First-principles data

[r2SCAN] θ-Al2O3, Zn_i diffusion, path: the lowest for long-range travel along one line, charge +2 (remark: a rival form or path lies close; not checked against measurements): migration barrier at a hydrostatic volume change of -1.5% = 0.881 eV, migration barrier at a hydrostatic volume change of +1.5% = 0.920 eV, migration barrier at +2% biaxial strain in the (001) plane = 0.678 eV, migration barrier at -1% strain under uniaxial stress along [100] = 0.930 eV, migration barrier at +1% strain under uniaxial stress along [100] = 0.871 eV
[r2SCAN] cubic Y2O3, V_O-mediated S_O diffusion, path: the lowest for long-range travel, charge +2 (remark: a rival form or path lies close; not checked against measurements): migration barrier at a hydrostatic volume change of -1.5% = 2.892 eV, migration barrier at a hydrostatic volume change of +1.5% = 2.795 eV, migration barrier at -2% biaxial strain in the (001) plane in the most favourable orientation = 3.013 eV, migration barrier at +2% biaxial strain in the (001) plane in the most favourable orientation = 2.720 eV, migration barrier at -1% strain under uniaxial stress along [110] in the most favourable orientation = 2.851 eV, migration barrier at +1% strain under uniaxial stress along [110] in the most favourable orientation = 2.762 eV
[r2SCAN] CuAu-I ordered InGaAs2 (P-4m2), S migration by the interstitial mechanism, an ordered alloy, path: the lowest for long-range travel within one plane, charge 0 (remark: a rival form or path lies close; not checked against measurements): migration barrier at a hydrostatic volume change of -1.5% = 0.885 eV, migration barrier at a hydrostatic volume change of +1.5% = 0.850 eV, migration barrier at -2% biaxial strain in the (001) plane = 1.010 eV, migration barrier at +2% biaxial strain in the (001) plane = 0.720 eV, migration barrier at -1% strain under uniaxial stress along [100] of the tetragonal cell in the most favourable orientation = 0.903 eV, migration barrier at +1% strain under uniaxial stress along [100] of the tetragonal cell in the most favourable orientation = 0.836 eV
[PBEsol] Au, V_Au-mediated Zn_Au diffusion, path: the lowest for long-range travel (remark: a rival form or path lies close; this method missed its lab check): migration barrier at a hydrostatic volume change of -1.5% = 0.563 eV, migration barrier at a hydrostatic volume change of +1.5% = 0.493 eV, migration barrier at -2% biaxial strain in the (111) plane in the most favourable orientation = 0.510 eV, migration barrier at +2% biaxial strain in the (111) plane in the most favourable orientation = 0.487 eV, migration barrier at -1% strain under uniaxial stress along [100] in the most favourable orientation = 0.513 eV, migration barrier at +1% strain under uniaxial stress along [100] in the most favourable orientation = 0.488 eV
[r2SCAN] zircon-type ZrSiO4, Ge_i diffusion, path: the lowest for long-range travel along one line, charge +4 (remark: depends on the cell's size; a rival form or path lies close; not checked against measurements): migration barrier at a hydrostatic volume change of -1.5% = 1.119 eV, migration barrier at a hydrostatic volume change of +1.5% = 1.241 eV, migration barrier at -2% biaxial strain in the (001) plane = 1.171 eV, migration barrier at +2% biaxial strain in the (001) plane = 1.175 eV, migration barrier at -1% strain under uniaxial stress along [100] in the most favourable orientation = 1.104 eV, migration barrier at +1% strain under uniaxial stress along [100] in the most favourable orientation = 1.097 eV
[r2SCAN] c-BN, Si_i diffusion, path: the lowest for long-range travel, charge +2 (remark: a rival form or path lies close; not checked against measurements): migration barrier at a hydrostatic volume change of -1.5% = 4.486 eV, migration barrier at a hydrostatic volume change of +1.5% = 4.602 eV, migration barrier at -2% biaxial strain in the (001) plane in the most favourable orientation = 4.660 eV, migration barrier at +2% biaxial strain in the (001) plane in the most favourable orientation = 4.732 eV, migration barrier at -1% strain under uniaxial stress along [110] in the most favourable orientation = 4.499 eV, migration barrier at +1% strain under uniaxial stress along [110] in the most favourable orientation = 4.528 eV
[r2SCAN] HfSiO4 (I41/amd), Be migration by the interstitial mechanism, path: the lowest for long-range travel along one line, charge +2 (remark: not checked against measurements): migration barrier at a hydrostatic volume change of -1.5% = 0.372 eV, migration barrier at a hydrostatic volume change of +1.5% = 0.347 eV, migration barrier at -2% biaxial strain in the (001) plane = 0.419 eV, migration barrier at +2% biaxial strain in the (001) plane = 0.303 eV, migration barrier at -1% strain under uniaxial stress along [100] in the most favourable orientation = 0.366 eV, migration barrier at +1% strain under uniaxial stress along [100] in the most favourable orientation = 0.342 eV
[r2SCAN] cubic Sc2O3 (Ia-3), Zn migration by the interstitial mechanism, path: the lowest for long-range travel, charge +2 (remark: a rival form or path lies close; not checked against measurements): migration barrier at a hydrostatic volume change of -1.5% = 0.851 eV, migration barrier at a hydrostatic volume change of +1.5% = 0.672 eV, migration barrier at -2% biaxial strain in the (001) plane in the most favourable orientation = 0.843 eV, migration barrier at +2% biaxial strain in the (001) plane in the most favourable orientation = 0.552 eV, migration barrier at -1% strain under uniaxial stress along [110] in the most favourable orientation = 0.730 eV, migration barrier at +1% strain under uniaxial stress along [110] in the most favourable orientation = 0.687 eV
[r2SCAN] calcium fluoride (CaF2) (Fm-3m), Ge_i diffusion, path: the lowest for long-range travel, charge +2 (remark: depends on the cell's size; a rival form or path lies close; not checked against measurements): migration barrier at a hydrostatic volume change of -1.5% = 2.265 eV, migration barrier at a hydrostatic volume change of +1.5% = 1.981 eV, migration barrier at -2% biaxial strain in the (001) plane in the most favourable orientation = 2.267 eV, migration barrier at +2% biaxial strain in the (001) plane in the most favourable orientation = 1.752 eV, migration barrier at -1% strain under uniaxial stress along [110] in the most favourable orientation = 2.066 eV, migration barrier at +1% strain under uniaxial stress along [110] in the most favourable orientation = 2.009 eV
[r2SCAN] 3C-SiC (F-43m), interstitial vanadium diffusion, path: the lowest for long-range travel, charge +2 (remark: a change of spin could lower the barrier; a rival form or path lies close; not checked against measurements): migration barrier at a hydrostatic volume change of -1.5% = 2.901 eV, migration barrier at a hydrostatic volume change of +1.5% = 2.800 eV, migration barrier at -2% biaxial strain in the (001) plane in the most favourable orientation = 2.790 eV, migration barrier at +2% biaxial strain in the (001) plane in the most favourable orientation = 2.617 eV, migration barrier at -1% strain under uniaxial stress along [110] in the most favourable orientation = 2.755 eV, migration barrier at +1% strain under uniaxial stress along [110] in the most favourable orientation = 2.719 eV
[r2SCAN] magnesium oxide (MgO), Fe_i diffusion, path: the lowest for long-range travel, charge 0 (remark: a rival form or path lies close; the supercell may bias an open shell's anisotropy; a doubtful electronic state; not checked against measurements): migration barrier at a hydrostatic volume change of -1.5% = 0.066 eV, migration barrier at a hydrostatic volume change of +1.5% = 0.099 eV, migration barrier at -2% biaxial strain in the (001) plane in the most favourable orientation = 0.150 eV, migration barrier at -1% strain under uniaxial stress along [110] in the most favourable orientation = 0.093 eV